First-principles data

## Cu3Te2 [P-3m1]
r2SCAN results
ρλ figure of merit for c-axis transport: 23.15 10⁻¹⁶ Ω m²

## In2AlP2As [P-3m1]
PBEsol results
ρλ perpendicular to the c-axis: 13.14 10⁻¹⁶ Ω m²
ρλ figure of merit for c-axis transport: 13.42 10⁻¹⁶ Ω m²
polycrystalline Poisson's ratio ν (Hill average): 0.314
longitudinal sound velocity vl (polycrystalline): 4.928 km s⁻¹
transverse wave speed cT in a polycrystalline solid: 2.567 km s⁻¹
elastic Debye temperature θD: 317.4 K

## rocksalt SrO, (001)-plane biaxial strain: +1.6%
PET-OMat-S (machine-learned potential) results
E_strain: 4.637 meV per atom
average in-plane stress (σxx + σyy)/2 (tensile > 0): 2.538 GPa

## ordered Ga0.6In0.4Bi [I-4m2]
PET-OMAD-S (machine-learned potential) results
bulk modulus B: 37 GPa

## Cu2InSb2 [P-3m1]
HSE06 results
near-Fermi-level density of states (DOS, window half-width ≈ 0.2 eV): 0.316 states/eV per atom

## Pd5ZnAs [P4/mmm]
PET-OMat-S (machine-learned potential) results
remark: without LO-TO splitting
highest-frequency Γ mode without LO–TO splitting: 231 cm^-1

## HfRuIrAl [F-43m]
WC results
calculated energy gap: 0.00 eV

## CsRbLa2O4 [P-6m2], -1.5% biaxial strain in the (0001) plane
revM11 results
calculated energy gap: 9.68 eV

## zinc-blende MgSe [F-43m], at 1 GPa
PBEsol results
remark: without LO-TO splitting
highest-frequency Γ mode without LO–TO splitting: 279 cm^-1

## Sn2SiS3Se3 [P3m1]
LDA results
mean atomic volume: 22.0 Å³ per atom

## TiMo2Cu [F-43m]
LDA results
mean atomic volume: 14.2 Å³ per atom

## ordered ZrS0.5Se0.5Te [P3m1]
r2SCAN+rVV10 results
minimum optical phonon frequency ω_min at the Γ point (imaginary modes negative): 23.86 cm^-1

## V4GaSn [P4/mmm]
HSE06 results
near-Fermi-level density of states (DOS, window half-width ≈ 0.2 eV): 0.366 states/eV per atom
G_VRH: 93.12 GPa
Young's modulus E in the Hill approximation: 236.9 GPa
C11: 266.9 GPa
C12: 151.6 GPa
C13: 112.7 GPa

## CsNbS2 [P-6m2]
r2SCAN results
remark: doubtful: the gap is so narrow that the bands may be inverted
hole effective mass (harmonic mean over directions): 0.450 m₀

## BaAg2VS4 [I222]
HSE12 results
max. atomic spin moment ms: 1.003 μB

## ScGe2SbSe5 [Cm]
LDA results
remark: doubtful
calculated energy gap: 0.70 eV